Simulation summary

When Cd2PrSb [P4/mmm] is calculated with r²SCAN+rVV10, the shear modulus of elasticity is 28 GPa and the Young's modulus of elasticity is 73 GPa.
When Ag2Ta3N [P4132] is calculated with DFT (r2SCAN), the shear modulus of elasticity is 101 GPa and the Young's modulus of elasticity is 264 GPa.
When Ta3Cr3N [Fd-3m] is calculated with DFT (PBEsol), the shear modulus of elasticity is 128 GPa and the Young's modulus of elasticity is 334 GPa.
We ran DFT (r2SCAN) on FeTeSe [P213] and found that its shear modulus of elasticity is 36 GPa and its Young's modulus of elasticity is 86 GPa.
We ran DFT (r2SCAN) on NiPt3Si4 [P21/m] and found that its shear modulus of elasticity is 84 GPa and its Young's modulus of elasticity is 219 GPa.
We ran r²SCAN+rVV10 on ZnSrO2 [Pnma] and found that its shear modulus of elasticity is 55 GPa and its Young's modulus of elasticity is 141 GPa.
When Ag4Mg5 [P63/mcm] is calculated with DFT (r2SCAN), the shear modulus of elasticity is 35 GPa and the Young's modulus of elasticity is 90 GPa.
When MoTa2Ti3B4 [Amm2] is calculated with DFT (r2SCAN), the shear modulus of elasticity is 178 GPa and the Young's modulus of elasticity is 426 GPa.